Simulation summary

## Sr3TiO5 (I4/mcm), Rb substituting for Sr (10-fold site), 1 in 12
DD-r2SCANH results
total spin moment m_s of the cell: 1 μB
largest local spin magnetic moment μ_spin: 0.427 μB

## Al2GaIn3P6 (Pm), neutral P monovacancy (site 6 of 6), 24-atom cell
revTPSS results
total spin moment m_s of the cell: 0.925 μB
largest local spin magnetic moment μ_spin: 0.086 μB

## RaAs2O6 (P-31m), neutral As monovacancy, 27-atom cell
OFR2 results
total spin moment m_s of the cell: 5 μB
largest local spin magnetic moment μ_spin: 0.590 μB

## Hf4Ca3SrO12 (Pm), Ca-site Sb (site 2 of 3), 1 in 6
PBEsol results
total spin moment m_s of the cell: 1 μB
largest local spin magnetic moment μ_spin: 0.181 μB

## Mn2La3Sb3O14 (R-3m), Sb-site Sn, 1 in 6
r2SCAN results
total spin moment m_s of the cell: 19 μB
largest local spin magnetic moment μ_spin: 4.253 μB

## Sn2InBr5 (Fmmm), In-site Pb, 1 in 4
PBEsol results
remark: doubtful: the moment doesn't fit the electron count, so bands are partly filled on this k-mesh
total spin moment m_s of the cell: 0.505 μB
largest local spin magnetic moment μ_spin: 0.045 μB

## Al2Ga3ScN6 (R3), neutral Ga self-interstitial, 48-atom cell
PBEsol results
remark: doubtful: the moment doesn't fit the electron count, so bands are partly filled on this k-mesh
total spin moment m_s of the cell: 0.703 μB
largest local spin magnetic moment μ_spin: 0.042 μB

## X1-lanthanum monosilicate, La-site Ba (7-fold site), 1 in 8
HLE17 results
total spin moment m_s of the cell: 1 μB
largest local spin magnetic moment μ_spin: 0.672 μB